DFT results

At the HSE06 on r²SCAN+rVV10 geometries level, a free-standing (100) film of 8 cation layers cut from tetragonal (P42/nmc) HfO2 (indexed on a 3.6 × 3.6 × 5.2 Å cell, with 1 × (O replaced by NH) on each face per 37 Å² cell) (remark: not checked against measurements; it may have no barrier to the lower form; sensitive to the arrangement of H; only metastable; the k-mesh can miss a band edge) shows an electron affinity from the bulk CBM, averaged over both surfaces of 0.92 eV.

At the RPBE//rev-vdW-DF2 level, CH₃CH₂I* dissociation to CH₃CHI* and H* on the PhEt-covered Mo(110) surface (1.7 PhEt/nm²) (1.75 nm² cell, PhEt: ethylbenzene) (remark: not checked against measurements; an adsorbed state may be short-lived; the search may have missed a lower arrangement of the layer) shows a reaction energy for separately adsorbed reactants and products of 2.11 eV.